Crystal & Symmetry & Functional & Remark & Result \\
\hline
orthorhombic NaAlPoTe & Ima2, No. 46 & r2SCAN+D3(BJ)-ATM & doubtful & direction-averaged hole mass mh (harmonic mean) 0.626 m₀ \\
trigonal K₄SeSO₆ & P3m1, No. 156 & r2SCAN+D3(BJ) & - & maximum zone-centre vibrational frequency of the computational cell 969.5 cm^-1 \\